DFT results

Crystal, Space group, System, Functional, Remark, Result
"InGaZnO4 (amorphous, low density, 5.53 g/cm³)", -, "O atom (bonded to 1 In and 2 Ga; 3.63 Å from the defect) at an O vacancy holding two H (charge 0; as two H on metals; the missing O was bonded to 2 In, 1 Ga and 1 Zn; nearest metals Ga at 1.7 Å, Zn at 2.1 Å, In at 2.5 Å, In at 2.8 Å and Ga at 2.9 Å)", r2SCAN meta-GGA, such values missed their lab check; a learned potential made the glass, quadrupole coupling C_Q of ¹⁷O 5.53 MHz; field-gradient asymmetry η 0.78
Si, Fd-3m, "Al on Si's site at the 90° Shockley partial, Burgers vector 1/6⟨112⟩, line along ⟨110⟩, glide plane (111), core structure: glide set, with the double-period reconstruction, one defect per 15.4 Å of line", r2SCAN meta-GGA, -, "distance from Al to its nearest atom (at the core, charge -1) 2.44 Å; Löwdin charge of Al (at the core, charge -1) 0.04 e; distance of its best site from the core's centre (charge -1) 4.1 Å; excess Voronoi volume of its best site in the clean core (charge -1) 6.6 %"
7-ML WS2 with AbA/BcB/CaC/AbA/BcB/CaC/AbA interlayer registry, -, "sites lettered from the bottom, anions in capitals", optB86b-vdW, not checked against measurements, mean electrostatic potential at layer 2's atoms minus layer 1's (from the bottom) -49.6 mV; mean electrostatic potential at layer 3's atoms minus layer 2's (from the bottom) -57.5 mV; mean electrostatic potential at layer 4's atoms minus layer 3's (from the bottom) -57.7 mV; mean electrostatic potential at layer 5's atoms minus layer 4's (from the bottom) -57.7 mV; mean electrostatic potential at layer 6's atoms minus layer 5's (from the bottom) -57.7 mV; mean electrostatic potential at layer 7's atoms minus layer 6's (from the bottom) -64.2 mV
alpha-quartz O2Si, P3221, "Se dopant on an O site, net spin 2 μB at charge +2 and 1 μB at charge +1, in a metastable form at charge +2", r2SCAN meta-GGA, one vibration describes it poorly; from an extrapolated curve; such values missed their lab check, "Huang Rhys factor (charge +2, from the geometry of charge +1) 36"
CH3CH2CH* → CH3CH2C* + H* on Mo(110), -, -, harmonic transition-state theory on RPBE//rev-vdW-DF2, -, "log10 of the forward rate constant in s⁻¹ (200 °C) 12.8; log10 of the forward rate constant in s⁻¹ (300 °C) 12.9; log10 of the forward rate constant in s⁻¹ (400 °C) 13.0; log10 of the backward rate constant in s⁻¹ (300 °C, per site at unit coverages) 4.9"
amorphous Ga2O3, -, "O atom (bonded to 3 Ga; 3.29 Å from the defect) (the higher in coupling of 2 such) at interstitial H (charge -1; as a hydroxyl; nearest metals Ga at 2.2 Å, Ga at 2.7 Å, Ga at 3.0 Å, Ga at 3.2 Å and Ga at 3.3 Å)", LAK on r2SCAN geometries, "such values missed their lab check; a learned potential made the glass; metals trap two of the electrons, and in HSE06 such forms are almost never as stable as charge +1; includes a lasting rearrangement of the glass", quadrupole coupling C_Q of ¹⁷O 6.22 MHz
a 4-layer stack of WSe2 in AbA BcB CbC AcA stacking, -, "sites lettered from the bottom, anions in capitals", HSE06 on r2SCAN+rVV10 geometries, not checked against measurements, share of the conduction band minimum on layer 1 from the bottom 16 %; share of the conduction band minimum on layer 2 from the bottom 34 %; share of the conduction band minimum on layer 3 from the bottom 34 %; share of the conduction band minimum on layer 4 from the bottom 16 %
COOH* → CO* + OH* on Al-terminated Al3Ti(110), -, -, harmonic transition-state theory on RPBE//rev-vdW-DF2, -, "log10 of the forward rate constant in s⁻¹ (200 °C) 7.1; log10 of the forward rate constant in s⁻¹ (300 °C) 8.1; log10 of the forward rate constant in s⁻¹ (400 °C) 8.8; log10 of the backward rate constant in s⁻¹ (300 °C, per site at unit coverages) -2.5"
gaseous SnCl3(hmds), -, hmds: bis(trimethylsilyl)amido, PBE0-D3(BJ), -, Sn-Cl distance (centre to ligand) 2.312 Å; Sn-N distance (centre to ligand) 1.992 Å; intrinsic atomic orbital charge on the central Sn 1.35 e; Bader charge on the central Sn 2.10 e
O_i near the a-HfO2/a-SiO2 interface, -, "2.2 Å into the amorphous SiO2 from interface 2, bonded to 1 O + 1 Si at charge 0, bonded to 1 Hf + 1 Si at charge -2", HSE06 hybrid DFT, one site in one model; a metastable level; includes a wider rearrangement of the stack; the defect moves or rebonds away from this site; not converged with the cell's size; this method missed its lab check, transition level above valence band of amorphous SiO2 (-1/-2) 1.58 eV; transition level below conduction band of amorphous SiO2 (-1/-2) 5.89 eV
vacuum-separated HfO2 (112) slab containing 8 cation planes and constructed from the tetragonal structure (space group P42/nmc), -, "indexed on a 3.6 × 3.6 × 5.2 Å cell, with 1 NH3 taken up on each face per 36 Å² cell", r2SCAN+rVV10, not checked against measurements; it may have no barrier to the lower form; sensitive to the arrangement of H; only metastable; the k-mesh can miss a band edge, ionisation energy (mean of both faces) 6.04 eV; electron affinity (mean of both faces) 2.29 eV; calculated band gap (counting any surface states) 3.8 eV
the reaction RuCl2(CO)2* → RuCl2(CO)* + CO* on Ru(0001) precovered with 5.9 N per nm², -, 1.02 nm² cell, harmonic transition-state theory on optB88-vdW//rev-vdW-DF2, "the same calculation in rev-vdW-DF2 missed its lab check on clean surfaces' barriers; the layer rearranges into a higher form than its reference, and a lower one may exist; the barrier may be too high, as the path starts above the reactants' lowest state; the saddle has no imaginary mode on a rigid slab", "log10 of the backward rate constant in s⁻¹ (300 °C, per site at unit coverages) 0.6"
substitutional N on the O site in amorphous In-Ga-O (In:Ga = 1:1), -, "at an O site originally bonded to Ga at 1.84 Å, Ga at 1.84 Å, In at 2.18 Å", DD-PBE0, "a learned potential made the glass; not checked against measurements, and a related check on crystals missed; one site in one model; includes a lasting rearrangement of the glass", transition level below conduction band (+1/-1) 0.77 eV; transition level above valence band (+1/-1) 2.98 eV
single Cu adatom on the Co(0001) surface whose outermost layer is one-quarter Ti, -, -, RPBE, not checked against measurements; the added element's arrangement is assumed, hopping diffusion barrier in the easiest direction 0.445 eV
FE HfO2(001) (Pca2_1) between Si-terminated WSi2(001) plates with no voltage across them, -, "8 cation planes thick, tetragonal WSi2 strained to fit the film, abrupt single-domain model, polarization counted from cubic fluorite", TASK on r2SCAN+rVV10 geometries, the same calculation in HSE06 missed its lab check, electron barrier (interface that the polarization points away from) 2.39 eV; electron barrier (interface that the polarization points toward) 3.15 eV; hole barrier (interface that the polarization points away from) 3.51 eV; hole barrier (interface that the polarization points toward) 2.75 eV
"In,Nb-codoped polar orthorhombic ZrO2 (Pca2₁) with 3.12% In and 3.12% Nb on the cation sites", -, "stress-free, one quasi-random Zr30InNbO64 cell, uniform polarization reversal with oxygen crossing the cation planes, through Pbcm", r2SCAN+rVV10, -, mean travel of the anions relative to the cations 0.697 Å; effective charge of an anion over its travel -2.02 e